PBEsol gives intergranular diffusion of In along the Σ5 (210)[001] symmetrical tilt boundary in fcc Cu (remark: the same calculation in r2SCAN missed its lab check; may depend on the cell's width) an activation energy for migration of the In–vacancy pair on Cu sites along [001] of 1.41 eV and an activation energy for migration of the In–vacancy pair on Cu sites along [1-20] of 1.41 eV.